First-principles data

| compound | symmetry | theory | V/N [Å³/atom] |
|---|---|---|---|
| B5C2 | C2 | DFT-r2SCAN | 7 |